Simulation summary

formula, symmetry, system, theory, remark, result
"germanium-doped Hf0.5Zr0.5O2, monoclinic P21/c polymorph, 6.25% cation-site doping", -, "epitaxially strained to the (001) plane of the polar phase at -1% biaxial strain, in its own lowest-energy orientation, single Hf15Zr15Ge2O64 SQS", HSE06 on r2SCAN+rVV10 geometries, not checked against measurements, "highest occupied energy level vs. that of the ferroelectric Pca2_1 film, aligned on the anions 0.09 eV; conduction-band-minimum shift from the polar Pca21 film's value, anion-aligned -0.29 eV"
a free-standing (100) film of 6 cation layers cut from polar orthorhombic (Pca21) HfO2, -, "polar axis c, with 2 × (O replaced by 2 F) on each face per 25 Å² cell", r2SCAN+rVV10, not checked against measurements, "interlayer spacing between cation layers 1 and 2 (numbered from the surface, averaged over both faces) 2.638 Å; interlayer spacing between cation layers 2 and 3 (numbered from the surface, averaged over both faces) 2.614 Å; interlayer spacing between cation layers 3 and 4 (numbered from the surface, averaged over both faces) 2.614 Å"
homogeneous gas reaction RhCl3 + CH3 → RhCl2 + CH3Cl (abstraction route), -, -, PW6B95-D3(BJ)//ωB97X-D3(BJ), the same calculation in ωB97M-V missed its lab check on activation energies; a ground state's spin is unsure, transition-state enthalpy relative to the free reactants at 298 K for the quartet pathway -61.6 kJ/mol
"Al0.67Sc0.33N (wurtzite), La content 16.7% of cation sites", -, "(0001) film, -3% biaxial strain, one Al24Sc16La8N48 SQS", r2SCAN+rVV10, -, "(Z*11 + Z*22)/2 of Al, mean, with axis 3 along c 2.68 e; mean Z*33 of Al (3 ∥ c) 2.72 e; (Z*11 + Z*22)/2 of Sc, mean, with axis 3 along c 3.12 e; mean Z*33 of Sc (3 ∥ c) 3.31 e; (Z*11 + Z*22)/2 of La, mean, with axis 3 along c 3.91 e; mean Z*33 of La (3 ∥ c) 3.98 e"
"substitutional hydrogen on an oxygen site, H_O, in amorphous indium gallium zinc oxide (In:Ga:Zn = 4:2:3)", -, "q = -1, d(H–Zn) = 1.70 Å, d(H–In) = 1.98, 2.28 Å, nearest H···O = 2.34 Å", r2SCAN, a learned potential made the glass; this method's wavenumbers just missed their lab check, maximum harmonic vibrational wavenumber of H 1533 1/cm; Bader atomic charge of H -0.49 e
anatase TiO2 supercell of 8 formula units with 1 In and 1 Sb substituting for Ti, -, "lowest in energy of the arrangements tried, cell shape and volume relaxed, space group P1, parent anatase cell axes with a ≤ b", PBEsol, "the same calculation in r2SCAN+rVV10 missed its lab check; the cell is polar, so this may be a frozen ferroelectric's response", a-axis soft-mode frequency 122 1/cm; soft TO mode frequency for E ∥ b 46 1/cm; soft-mode frequency along the c axis 333 1/cm; relative contribution of the soft mode to the lattice dielectric constant along a 0.19; soft-mode fraction of the ionic dielectric constant along b 0.38; fraction of the c-axis ionic permittivity due to the soft mode 0.16
hexagonal InN, No. 186, "(0001) intrinsic stacking fault of type I1 with an He interstitial, charge state 0", HSE06 on r2SCAN geometries, not checked against measurements, "segregation energy for the most stable site in the planar fault, with negative values meaning binding 0.372 eV; ΔE_seg (most favorable site near the fault, negative = segregation favored) -0.001 eV"
gaseous ZnH(NH2)⁺, -, "doublet, cation of: amidohydridozinc", ωB97X-D3(BJ), -, centre-to-ligand Zn–H distance 1.503 Å; zinc–nitrogen distance 1.983 Å; H–Zn–N valence angle 180 °
adlayer of dmap on Al-terminated θ-CuAl2(001), -, "1.46 nm² cell, dmap: 1-dimethylamino-2-propoxide", rev-vdW-DF2, not checked against measurements, "⟨ΔEf⟩ per adsorbate at 0.7 nm⁻² vs. CH4(g), H2O(g), NH3(g), H2(g) 2.07 eV; ⟨ΔEf⟩ per adsorbate at 1.4 nm⁻² vs. CH4(g), H2O(g), NH3(g), H2(g) 2.19 eV; ⟨ΔEf⟩ per adsorbate at 2.1 nm⁻² vs. CH4(g), H2O(g), NH3(g), H2(g) 2.41 eV; ⟨ΔEf⟩ per adsorbate at 2.7 nm⁻² vs. CH4(g), H2O(g), NH3(g), H2(g) 2.57 eV; ⟨ΔEf⟩ per adsorbate at 3.4 nm⁻² vs. CH4(g), H2O(g), NH3(g), H2(g) 2.86 eV; ⟨ΔEf⟩ per adsorbate at 4.1 nm⁻² vs. CH4(g), H2O(g), NH3(g), H2(g) 3.03 eV"
tetragonal WOCl3, No. 136, -, RPBE//rev-vdW-DF2, not checked against measurements; has imaginary modes, "ΔHf(298 K), harmonic, vs. W(s), O2(g, 1 bar) and Cl2(g, 1 bar) -1.134 eV per atom"
"Si(100)-(2×1) with every dimer capped by one OH and one H, the OH groups aligned on one side of the row", -, "C atom (in CH2O2; bonded to H and 2 O, and to Si of the surface) of reacted HCOOH (inserted into a surface Si-Si bond), adsorbate coverage of 0.85 per nm²", HSE06 ΔSCF on r2SCAN+rVV10 geometries, other products may be lower, carbon 1s ionisation energy referred to the adsorbate-free surface's vacuum level after calibration against a single measured line 291.71 eV
centrosymmetric orthorhombic (Pbcn) Hf0.5Zr0.5O2 with Ti dopants on 3.12% of the metal sites, -, "zero pressure, one Zr16Hf15TiO64 SQS", PBEsol, not checked against measurements, "energy difference from the polar Pca2_1 phase, E − E(Pca2_1) 76.6 meV per formula unit"
"W (110), bare", -, "reaction [C2H3O2]* + Mo(cht)(CO)3 → [C2H3O2]Mo(cht)(CO)2* + CO (Mo(cht)(CO)3 = tricarbonyl(cycloheptatriene)molybdenum) at a full inhibitor layer of acetic acid (bound by AcOH → C2H3O2* + ½ H2; 7.4 per nm²), less one molecule per cell,, 1.48 nm² supercell, gas pressure 10 Pa", transition-state theory on rev-vdW-DF2//r2SCAN+rVV10, "not checked against measurements; a lower path may exist; from a constrained structure, not a true saddle; with estimated vibrations", decadic logarithm of the rate coefficient in s⁻¹ for reaction out of the adsorbed state at 250 °C -11.5
PtAl, P213, Cl on Al's site, RPBE + defect scattering theory, "not checked against measurements; only the initial slope, as a whole at.% may add far less", Δρ0/c in the dilute limit 120 μΩ cm per at.%
sinoite (Si2N2O), -, "point defect Ti(Si), charge-state-specific ground-state geometry", r2SCAN, not checked against measurements, "minimum principal component of the elastic dipole tensor for q = 0 (positive = expansive) 4.2 eV; intermediate eigenvalue of the elastic dipole tensor in charge state 0 (positive for lattice expansion) 8.7 eV; P1 in the 0 charge state (elastic dipole principal values ordered P1 ≥ P2 ≥ P3, positive for dilatation of the crystal) 9.8 eV"
bare Cu(111), -, "ordered monolayer of the amine C6H7N (R-NH2 → RNH2*, R = phenyl), 5.21 molecules per nm², 2 per cell", rev-vdW-DF2, not checked against measurements, φ (uncoated substrate) 5.07 eV
amorphous InGaZnO4 (cooled at 270 K/ps), -, "O atom (bonded to 1 In and 2 Ga; 3.43 Å from the defect) at an O vacancy (charge +2; the missing O was bonded to 2 In and 1 Ga; nearest metals In at 2.6 Å, In at 2.6 Å, Zn at 2.8 Å, In at 2.9 Å and Ga at 3.1 Å)", LAK on r2SCAN geometries, such values missed their lab check; a learned potential made the glass, ¹⁷O C_Q 4.35 MHz
the gas-phase dissociative ionization e⁻ + TeO2Cl → TeOCl + O⁺ + 2 e⁻, -, -, ωB97M-V//ωB97X-D3(BJ), not checked against measurements, thermodynamic threshold (T = 0 K) 16.08 eV
vacancy of Se beside a vacancy of Se across the layer in free-standing monolayer SnSe (puckered), -, -, rev-vdW-DF2, one charge is never the lowest in HSE06 (negative U); an unsure charge correction; such values missed their lab check, charge-state transition level (2+/+) referenced to the VBM 0.27 eV; charge-state transition level (2+/+) under the CBM 0.74 eV; CTL (+2/+1) w.r.t. vacuum -4.26 eV
CuAu-I ordered InGaAs2, P-4m2, "vacancy of As next to a vacancy of Ga, In and Ga in alternate (001) planes (the real alloy is mostly random), charge 0, atom: As with 1 Ga at 2.43 Å and 2 In at 2.58 to 2.59 Å, 2.2 Å from the defect", PBEsol ΔSCF on r2SCAN geometries, such values missed their lab check; one k-point can split like atoms by about 0.3 eV, As 3d BE shift vs. pristine crystal -0.58 eV
amorphous Al2O3 slab with a surface OH density of 7.2 nm⁻² after a single ligand exchange between Mo(NMe2)4 and O-H* giving O-Mo(NMe2)3* and Me2NH, -, "reaction Mo(NMe2)3* + H2 → MoH(NMe2)2* + HNMe2, 1.11 nm² supercell", rev-vdW-DF2//r2SCAN+rVV10, not checked against measurements; a spin crossing wasn't calculated; a structure isn't fully relaxed; one patch of a glass that a learned potential made; the path was followed in a higher electronic state; the precursor's own reaction is doubtful; the slab has a lower form, ΔE‡ relative to the separated reactants 0.60 eV; largest step barrier relative to a minimum on the path 0.78 eV
the reaction cyclo[C(CH3)CH2CH2CH2CH2]* → cyclo[C(CH3)CH2CH2CH2CH]* + H* on Si-terminated ZrSi2(021) (axes c < a < b), -, -, optB88-vdW//rev-vdW-DF2, not checked against measurements, reaction energy at infinite separation of the adsorbed species 0.06 eV
aqueous reaction in which HO2⁻ oxidizes the silicon–silicon bond of Si(OH)F-Si on an edge of the hydrogen-capped ten-silicon cage representing the silicon (100) face, -, multistep oxidation in 1 M etchant with 3 extra explicit solvent waters, ωB97M-V/C-PCM//B3LYP-D4, "this method missed its lab check; no saddle was found, so a constrained structure stands in for it", Gibbs free energy change at 25 °C from the separated reactants to transition state 1 (Si-O bond-forming step) 12.5 kJ/mol
Si3N4 on polar-face Al0.25Ga0.75N, -, "Si dangling bond (backed by three N) (charge 0; spin moment 1 μB; 1.0 Å into the amorphous Si3N4 from the interface at the N face (000-1) of Al0.25Ga0.75N; nearest its centre are Si at 0.0 Å, N at 1.8 Å and N at 1.8 Å) in a stack", PBEsol on HSE06 geometries, atoms' shifts narrowly missed their lab check; one small model of the interface, "initial-state Al 2p binding energy shift due to the defect, for a single atom 3.1 Å from the defect centre -0.01 eV; initial-state Ga 2p binding energy shift due to the defect, for a single atom 3.1 Å from the defect centre 0.00 eV; initial-state Si 2p binding energy shift due to the defect, for a single atom 3.2 Å from the defect centre -0.02 eV; initial-state Si 2p binding energy shift due to the defect, for a single atom 3.3 Å from the defect centre -0.02 eV; initial-state N 1s binding energy shift due to the defect, for a single atom 3.5 Å from the defect centre 0.01 eV; defect-induced ΔEB(N 1s) (initial state, averaged over 2 atoms 3.6 Å from the defect center) 0.01 eV"
the reaction SiCl3N(C(CH3)(NCH3))(CH3)* → SiCl2N(C(CH3)(NCH3))(CH3)* + Cl* on Si-terminated NiSi2(111), -, -, harmonic transition-state theory on RPBE//rev-vdW-DF2, "a lower, chelated state may have been missed; the saddle is mainly another motion than the bond's breaking; the reactant is unbound in this method, so this means little", log10 k_fwd (s⁻¹) at 200 °C 7.5; log10 k_fwd (s⁻¹) at 300 °C 8.4; log10 k_fwd (s⁻¹) at 400 °C 8.9
reaction Ta((CH3)3CN)(N(CH3)2)* → Ta(N(CH3)2)* + (CH3)3CN* on Al-terminated Al3Ta(110), -, -, r2SCAN+rVV10//rev-vdW-DF2, this method puts whole depositions too far uphill, reaction energy at infinite separation of the adsorbed species 1.07 eV
"Al0.83Sc0.17N (wurtzite), Ga content 16.7% of cation sites", -, "σ = 0, Al32Sc8Ga8N48 SQS (one configuration), homogeneous P reversal, wurtzite → h-BN-like → inverted wurtzite", r2SCAN+rVV10, -, "spontaneous polarisation along c, taken as half the switched charge 124.9 μC/cm2; mean displacement of the anion sublattice relative to the cation sublattice 1.161 Å; average effective charge carried by an anion during switching -2.98 e"
HfNi3, P63/mmc, r2SCAN structure, HSE06, -, "ρ₀λ product along a (constant mean free path approximation) 46.3 ×10⁻¹⁶ Ω m²; ρλ along the c axis at constant λ 16.4 ×10⁻¹⁶ Ω m²; ρλ product (constant mean free path, from the direction-averaged conductivity) 28.8 ×10⁻¹⁶ Ω m²"
orthorhombic La3Pd4Si4, No. 71, "structure optimized with r2SCAN, axes chosen so that c > b > a", LAK + Boltzmann transport with a constant relaxation time, the same calculation in r2SCAN missed its lab check on Hall coefficients for a constant mean free path; so anisotropic that a polycrystal's value can lie far from the mean, "low-field Hall coefficient R0 for H ∥ a at T = 295 K 3.40 ×10⁻¹⁰ m³/C; 295 K ordinary Hall coeff. (low field, B along b, − for electrons, + for holes) 2.27 ×10⁻¹⁰ m³/C; ordinary weak-field Hall coefficient at 295 K with the field along the c axis (negative for electron-like carriers) -2.07 ×10⁻¹⁰ m³/C; direction-averaged initial slope dρ_H/dB of the ordinary Hall resistivity at 295 K (negative if electron-like) 1.20 ×10⁻¹⁰ m³/C"
orthorhombic NiSi, No. 62, "Ni lattice sites left vacant at random, 12.0 defects per 100 lattice sites, i.e. 24% of the Ni sublattice", LDA on PBEsol geometries, "a cell changed shape, which a film might not allow", density of states at the Fermi level 0.30 states/(eV atom)
crystalline Si(110) with a nitrided SiO2 overlayer, -, "Si atom (bonded to 1 O at 1.62 Å, 1 N at 1.75 Å and 2 Si at 2.30 to 2.38 Å; 1.8 Å from the defect's centre; 0.8 Å into the Si from the interface) at an N dangling bond (backed by two Si) (charge 0; spin moment 1 μB; 0.2 Å into the Si from the interface) in a stack", HSE06 ΔSCF, atoms' shifts narrowly missed their lab check; one small model of the interface; the mean of any spin-split line; the defect has rebonded away from its first site; the frozen core made Si's shifts 12% too large in test molecules, silicon 2p core-electron binding energy relative to its average inside the Si with the defect absent 1.31 eV
gaseous MnI(CO)3⁻, -, "doublet, anion of: tricarbonyliodomanganese", ωB97X-D3(BJ), -, maximum Hirshfeld spin population on a single CO ligand 0.04